DFT results

PBEsol predicts that Ca2Ni3CuSi2 (space group P3m1) has a formation energy per atom of -0.51 eV/atom.
PBEsol gives CaPtSi (space group P4/nmm) a formation energy per atom of -0.82 eV/atom.